{"formula": "Rh2IrV", "sg": "P4/mmm, no. 123", "case": "neutral carbon interstitial, 32-atom cell, μi = μi(pure element)", "xc": "r2SCAN", "ΔEf [eV]": 1.2}
{"formula": "ZrAgAl", "sg": "P31m", "case": "neutral Ag vacancy (next to 6 Al and 3 Zr), 27-atom cell, from the pure elements", "xc": "MACE-MPA-0 (machine-learned potential)", "ΔEf [eV]": 1.0}
{"formula": "AgC4NH3I", "sg": "P-1, no. 2", "case": "neutral vacancy on the iodine sublattice, 60-atom cell, μi = μi(pure element)", "xc": "rVV10", "ΔEf [eV]": 3.0}
{"formula": "ordered In0.875Ga0.125P0.375As0.625", "sg": "P1, no. 1", "case": "neutral vacancy on the phosphorus sublattice (site 1 of 3), 32-atom cell, μi = μi(pure element)", "xc": "HSE06", "remark": "doubtful: it includes the strain energy of another functional's geometry", "ΔEf [eV]": 2.9}
{"formula": "Sc6P2S3O", "sg": "P-1", "case": "neutral Sc vacancy (next to 3 P and 3 S), 36-atom cell, from the pure elements", "xc": "vdW-DF3-opt2", "remark": "doubtful: it includes the strain energy of another functional's geometry", "ΔEf [eV]": 2.9}
{"formula": "Pd6InSb", "sg": "P4/mmm", "case": "neutral Sb vacancy, 32-atom cell, from the pure elements", "xc": "r2SCAN+SOC", "remark": "doubtful: it includes the strain energy of another functional's geometry", "ΔEf [eV]": 3.3}
{"formula": "Zn2MgSrGe2", "sg": "P-3m1, no. 164", "case": "neutral germanium self-interstitial, 24-atom cell, μi = μi(pure element)", "xc": "AM05", "remark": "doubtful: it includes the strain energy of another functional's geometry", "ΔEf [eV]": 1.9}
{"formula": "Ta2NbTi2C5", "sg": "R-3m, no. 166", "case": "neutral vacancy on the tantalum sublattice, 40-atom cell, μi = μi(pure element)", "xc": "HSE06", "remark": "doubtful: it includes the strain energy of another functional's geometry", "ΔEf [eV]": 6.2}